First-principles data

[r²SCAN] hexagonal CaLaPd4Ge2 (P-6m2), (11-20) slab, 8.7 Å thick film: nearest-neighbor distance averaged over all atoms = 2.656 Å, height difference between the highest and lowest nuclei in the film = 6.598 Å, minimum interatomic distance = 2.501 Å
[HISS] cubic ZrPtNi4 (F-43m): cell volume per atom = 12.5 Å3/atom
[MGGAC] ScHfCu, slab cut parallel to the (100) plane, ≈8 Å thick, Cu → Au substitution at the outermost Cu sites: net magnetic moment μ = 0.10 Bohr magnetons per atom
[r²SCAN] tetragonal MgScIr4Ga2 (P4/mmm), neutral Ga antisite on the Mg site (GaMg), vs. pure elements, 32 atoms/cell: energy of formation = -0.26 eV
[GGA-PBEsol] rhombohedral BaCa2Zn2Ga2 (R-3m): computed energy gap = 0.00 eV
[r²SCAN] monoclinic Ta5MoMn2Ga4C4 (Cm), long dopant–dopant distance (remark: doubtful: the reference from which the result counts may be unsound): pair binding energy (negative = bound) = -0.143 eV
[r2SCAN+D3(BJ)-ATM] orthorhombic TaWV2Se8 (Imm2), substitutional Sb on the vanadium site (Sb_V), sublattice concentration 1/4: electronic DOS in a window of about ±0.4 eV centered on the Fermi energy = 0.391 states/eV per atom, spin polarization ratio near the Fermi energy = 9.84 %, net μ_spin per cell = 3.751 μB, largest atomic spin magnetic moment = 1.339 μB
[GGA-PBEsol] orthorhombic zinc monoselenide (ZnSe) (Pmmn), (001) slab, 8.0 Å thick film: surface energy γ = 1.07 J m-2; vs experimental value: ZnSe (F-43m): surface energy = 0.6 J/m² ((110) face, fracture energy, fracture experiments)
[r²SCAN] triclinic Si5CGe4 (P1), substitutional As on the Ge site (AsGe) (site 4 of 4), sublattice concentration 1/12: ΔE_sub = 0.50 eV
[r²SCAN] tetragonal Zr2PtGe2 (P4/mbm): cell volume per atom = 17.8 Å3/atom
[r2SCAN+rVV10] tetragonal Ti5TaIr2 (P-4m2): electronic DOS in a window of about ±0.4 eV centered on the Fermi energy = 1.087 states/eV per atom
[r2SCAN+D3(BJ)] monoclinic AlIn5Ga2Te4Se4 (Pm): heat of formation = -0.51 eV/atom
[LDA] orthorhombic GaB2As2Sb (Imm2), (100) slab, 5.3 Å thick film: workfunction = 5.19 eV
[GGA-PBEsol] rhombohedral SrMg2Ag2Sn2 (R-3m), (10-10) slab, 6.8 Å thick film: electronic DOS in a window of about ±0.2 eV centered on the Fermi energy = 0.504 states/eV per atom
[GGA-PBEsol] monoclinic Tb3Y2Ru2O12 (C2/m): volumetric mass density = 7.253 g/cc, nearest-neighbor distance averaged over all atoms = 2.102 Å, a-axis lattice constant = 12.32 Å, lattice constant b = 5.579 Å, c-axis length = 7.317 Å, β (conventional cell) = 107.3 deg
[r²SCAN] monoclinic antimony sulfide bromide (SbSBr) (C2/m), neutral Sb antisite on the S site (SbS), vs. pure elements, 36 atoms/cell (remark: doubtful: it includes the strain energy of another functional's geometry): energy of formation = 1.91 eV
[r2SCAN+SOC] TiSn2TaSe8 (C2/m), neutral Se vacancy (site 1 of 4), 24-atom cell, from the pure elements (remark: doubtful: it includes the strain energy of another functional's geometry): energy of formation = 1.44 eV
[HSE] orthorhombic SrPbCa2Zn2S6 (Amm2): energy at which optical absorption first reaches 10 per micrometre = 4.059 eV, spectral reflectance at 589 nm = 18.02 %, optical constant n at 589 nm = 2.475, absorption index k at 589 nm = 0.000, optical constant n at 193 nm = 2.298, absorption index k at 193 nm = 1.878
[r²SCAN] cubic Cu3AsS4 (P-43m), substitutional Mo on the Cu site (MoCu), sublattice concentration 1/12: mean distance between the dopant and its 4 nearest neighbours = 2.234 Å, relative variation of the volume per atom = 4.051 %
[r2SCAN+D4] tetragonal SrAg5In (I-4m2), (100) slab, 10.8 Å thick film (remark: doubtful): electronic DOS in a window of about ±0.2 eV centered on the Fermi energy = 0.308 states/eV per atom
[v2-sregTM] tetragonal TiWN (I4_1md), (110) slab, 7.4 Å thick film: workfunction = 3.70 eV
[HSE] monoclinic Cs2KRbTeSe5 (Cm): heat of formation = -0.92 eV/atom
[PET-OMat-S (machine-learned potential)] tetragonal SrIrPdGa2 (P4/nmm): cell volume per atom = 20.0 Å3/atom
[M05-2X] tetragonal Zn4SSePo2 (I-42m): computed energy gap = 3.36 eV